Simulation summary

When ScYO₂ [R-3m, #166] is calculated with r2SCAN, the elongation of the Wulff polyhedron is 1.29, the degree of flatness of the equilibrium particle shape is 1, the area fraction of the dominant facet family in the Wulff shape is 75 %, the average surface energy γ_avg of the Wulff particle is 0.99 J/m^2, the formation energy of a 5 nm nanoparticle is -3.018 eV/atom and the sphericity of the equilibrium crystal shape is 0.87.